{"compound": "Sr4CaS5", "space_group": "I4/mmm", "method": "r²SCAN+rVV10 and r²SCAN", "frequency ω of the strongest infrared-active mode [cm-1]": 205, "intensity of the strongest infrared line [km/mol]": 1419, "IR intensity summed over all modes [km/mol]": 3670, "highest polar LO phonon frequency [cm-1]": 322}